SiO2/4H-SiC(11-20) interface, O atom (bonded to 2 Si at 1.63 to 1.64 Å with an angle of 129°; 2.7 Å from the defect's centre; 0.5 Å into the amorphous SiO2 from the interface) at N on C's site with added H (charge 0; 2.1 Å into the 4H-SiC from the interface) in a stack | HSE06 ΔSCF (remark: atoms' shifts narrowly missed their lab check; one small model of the interface) | ΔBE (O 1s, same atom, with defect minus without) 0.23 eV